[r2SCAN+rVV10] Hg3Nb2(SO4)F10 in Fdd2: formation enthalpy = -2.4 eV atom⁻¹
[r2SCAN meta-GGA] SrCo2Zn3 in P6/mmm: formation enthalpy = 0.0 eV atom⁻¹
[r2SCAN+U+rVV10] Cs2WBr6 in Fm-3m: formation enthalpy = -1.4 eV atom⁻¹ [experimental value: formation enthalpy = -1132 kJ/mol (single crystal, 298 K)]
[r2SCAN meta-GGA] CuSbTe in P213: formation enthalpy = 0.0 eV atom⁻¹